Simulation summary

Crystal & Space group & Case & Functional & Remark & Result \\
\hline
C1 Si1 & P3m1, trigonal & oxygen at the carbon position (site 1 of 5), 1 of 35 replaced & HSE06 hybrid DFT & doubtful & calculated ε(lowest unoccupied) − ε(highest occupied) 0.571 eV \\
Pb4 S4 Se1 Sn1 & C2/m, monoclinic & neutral tin interstitial, 30-atom simulation cell & HSEsol & - & calculated ε(lowest unoccupied) − ε(highest occupied) 0.177 eV \\
C1 Cd1 N2 & R-3m, rhombohedral & iron at the cadmium position, 1 of 13 replaced & HSE06+SOC & - & calculated ε(lowest unoccupied) − ε(highest occupied) 3.119 eV; total spin moment ms of the cell 3.997 Bohr magnetons; largest local spin magnetic moment μ_spin 3.634 Bohr magnetons; maximum absolute local orbital moment 0.004 Bohr magnetons \\
ilmenite-type MgGeO3 & R-3 & Nb substituting for Ge, 1 in 8 & CAM-B3LYP & - & calculated ε(lowest unoccupied) − ε(highest occupied) 5.081 eV; total spin moment ms of the cell 1 Bohr magnetons; largest local spin magnetic moment μ_spin 0.746 Bohr magnetons \\
ordered In0.375Ga0.625P0.25Sb0.75 & Pmm2, orthorhombic & sulfur at the phosphorus position (next to 2 Ga and 2 In), 1 of 4 replaced & GAM & - & calculated ε(lowest unoccupied) − ε(highest occupied) 0.000 eV \\
orthorhombic BeSiN2 & Pna2_1, orthorhombic & niobium at the silicon position, 1 of 8 replaced & DSH & - & calculated ε(lowest unoccupied) − ε(highest occupied) 2.858 eV; total spin moment ms of the cell 1 Bohr magnetons; largest local spin magnetic moment μ_spin 0.498 Bohr magnetons \\
Cd2 S5 Te2 Zn5 & R3m, rhombohedral & nitrogen at the sulfur position (site 1 of 5), 1 of 15 replaced & HSE06 hybrid DFT & - & calculated ε(lowest unoccupied) − ε(highest occupied) 0.000 eV \\
lead tin telluride (PbSn4Te5) & C2/m, monoclinic & silver at the tin position (site 2 of 2), 1 of 12 replaced & DFT (PBEsol) & - & calculated ε(lowest unoccupied) − ε(highest occupied) 0.000 eV \\
yttrium scandium nitride (YScN2) & P-3m1, trigonal & sulfur at the nitrogen position (next to 6 Y), 1 of 24 replaced & DFT-LDA & - & calculated ε(lowest unoccupied) − ε(highest occupied) 0.000 eV \\
cubic antiperovskite Ca3SnO & - & carbon at the oxygen position, 1 of 8 replaced & r2SCAN meta-GGA & doubtful: the moment doesn't fit the electron count, so bands are partly filled on this k-mesh & calculated ε(lowest unoccupied) − ε(highest occupied) 0.000 eV \\
As6 Ga1 In6 Sb1 & Cm, monoclinic & silicon at the arsenic position (site 2 of 6), 1 of 18 replaced & vdW-DF3-opt1 & - & calculated ε(lowest unoccupied) − ε(highest occupied) 0.000 eV \\
Al3 As2 Sb1 & Pmn2_1, orthorhombic & zinc at the aluminum position (next to 4 As), 2.78% Zn-doped & HSE06 hybrid DFT & - & calculated ε(lowest unoccupied) − ε(highest occupied) 0.000 eV \\
ordered In0.625Ga0.375As & Pm, monoclinic & neutral indium vacancy (site 4 of 5), 32-atom simulation cell & DFT (PBEsol) & - & calculated ε(lowest unoccupied) − ε(highest occupied) 0.000 eV \\
yttrium sulfide (Y8S7) & I4/mmm, tetragonal & neutral sulfur vacancy (site 3 of 3), 30-atom simulation cell & HSE06 hybrid DFT & - & calculated ε(lowest unoccupied) − ε(highest occupied) 0.000 eV \\
Cl2 O6 Sr1 & Fdd2, orthorhombic & sulfur at the chlorine position, 1 of 8 replaced & DD-r2SCANH & - & calculated ε(lowest unoccupied) − ε(highest occupied) 5.842 eV; total spin moment ms of the cell 1 Bohr magnetons; largest local spin magnetic moment μ_spin 0.252 Bohr magnetons \\
magnesium manganese gallium nitride (Mg2MnGaN4) & Pmn2_1, orthorhombic & neutral nitrogen vacancy (site 2 of 3), 32-atom simulation cell & DFT (PBEsol) & - & calculated ε(lowest unoccupied) − ε(highest occupied) 0.000 eV \\